Mo(CO) adsorbed on Mo(110) was studied in optB88-vdW//rev-vdW-DF2 (remark: the same calculation in rev-vdW-DF2 missed its lab check), where its E_form using solid Mo and CH₄, H₂O and H₂ gases as references equals 1.59 eV.

interstitial O in amorphous In-Ga-Zn oxide (In:Ga:Zn = 5:1:6) (at a site where it rests at charge 0 as a peroxide ion, with O bonded to Ga at 1.88 Å, In at 2.37 Å, and O bonded to Zn at 2.01 Å, Zn at 2.12 Å, In at 2.36 Å, Fermi level at the conduction band minimum, against ½O2) was studied in HSE06 (remark: a learned potential made the glass; not checked against measurements, and a related check on crystals missed; one site in one model; includes a lasting rearrangement of the glass), where its E_form, charge state -2 equals -0.44 eV.

Within optB88-vdW//rev-vdW-DF2, Cp adsorbed on Al/Ni-terminated NiAl(110) precovered with 0.6 Ni(Cp) per nm² (1.64 nm² cell) (remark: the same calculation in rev-vdW-DF2 missed its lab check on clean surfaces) is found to have a formation energy with CH₄(g) and H₂(g) as reference states of 5.49 eV.

CH₃C(CH)CH₃_ads on ruthenium (0001) was studied in rev-vdW-DF2 (remark: this method missed its lab check), where its formation energy with CH₄(g) and H₂(g) as reference states equals 2.07 eV.